Computed values

Formula  Space group  Case  Method  Remark  Result
Fe6CoPt2Ni  P4mm  -  hybrid DFT (HSE06)  -  magnetic moment per atom 2.22 μ_B/atom
Pb4SnTe5  Immm  -  DFT-PBEsol  without LO-TO splitting  highest optical phonon frequency at Γ 115 cm⁻¹
WNi2  -  (110) film, about 11 Å thick ({111} on the underlying cubic axes), with Pd for the outermost Ni  DFT (r2SCAN)  -  electronic DOS in a window of about ±0.2 eV centered on the Fermi energy 0.674 states/eV per atom
Y3Pd2Ga  P4/mmm  La_Y defect (8-fold site), 1 out of 12  hybrid DFT (HSE06)  doubtful: it includes the strain energy of another functional's geometry  energy of substitution 0.36 eV
PdBr3  C2/m  2D sheet, 1L  optB88-vdW  doubtful  cleaving energy 0.40 J m⁻²
Fe3GaSi2  P6/mmm  -  DFT-PBEsol  -  bulk modulus 179 GPa
ordered Cd0.5Hg0.5S  R-3m  Au_Hg defect, 1 out of 7  M05  doubtful  net spin magnetization integrated over the cell 0.250 μB; largest atomic spin magnetic moment 0.028 μB
half-Heusler LiMgAs  -  -  DFT (r2SCAN)  -  calculated energy gap 1.77 eV